PBEsol on HSE06 geometries gives a vacancy of Zn next to interstitial H in wurtzite ZnO (P63mc) (charge +1, spin 1, about Cs symmetry, nucleus: Zn with 4 O at 1.94 to 2.01 Å, 2.01 Å from the atom with the most spin, mean of 2 alike, the higher in isotropic coupling's size of 2 such) (remark: the isotropic part lacks core polarization) an isotropic hyperfine coupling constant of ⁶⁷Zn of -7.29 MHz and a ⁶⁷Zn anisotropic hyperfine constant b (A∥ = a + 2b) of -0.90 MHz. hybrid DFT (HSE06) gives the point defect Va$_\text{Ga}$ in monoclinic InGaZnO$_4$ (#10) (Ga and Zn ordered in rows, charge -2, spin 1/2, about Cs symmetry, nucleus: Zn with 4 O at 1.95 to 2.01 Å, 1.97 Å from the atom with the most spin, mean of 2 alike) (remark: this charge is never the stable one; a lower, rearranged state exists; the state is in doubt; the isotropic part lacks core polarization) an isotropic hyperfine coupling constant of ⁶⁷Zn of -17.8 MHz and a ⁶⁷Zn anisotropic hyperfine constant b (A∥ = a + 2b) of -1.76 MHz.